{"compound": "Zn2SeTe", "space_group": "P3m1", "system": "+1.5% shear strain between [11-20] and [1-100]", "method": "Stillinger-Weber (force field)", "strain energy [meV per atom]": 0.629, "shear stress [GPa]": 0.506}
{"compound": "SbAsP2", "space_group": "P1", "system": "+2.25% shear strain between [010] and [100]", "method": "MACE-MPA-0+D3(BJ) (machine-learned potential)", "strain energy [meV per atom]": 1.770, "shear stress [GPa]": 1.173}